First-principles data

We ran r2SCAN on monoclinic intermetallic Ta2RhPd6 (C2/m, #12) and found that its absorptive part of the interband relative permittivity at 3 eV is 23 and its absorptive part of the interband relative permittivity at 5 eV is 8.8.